First-principles data

Calculations on tetragonal Sn₃PdCa (I4mm, No. 107) with r2SCAN meta-GGA yield a Pd 4d PDOS per atom integrated over occupied states of 9.4, a normalized first moment of the occupied Pd 4d projected density of states about E_F of -3.73 eV, a Sn 5s PDOS per atom integrated over occupied states of 1.5, a normalized first moment of the occupied Sn 5s projected density of states about E_F of -7.34 eV, a Sn 5p PDOS per atom integrated over occupied states of 2.8 and a normalized first moment of the occupied Sn 5p projected density of states about E_F of -3.25 eV.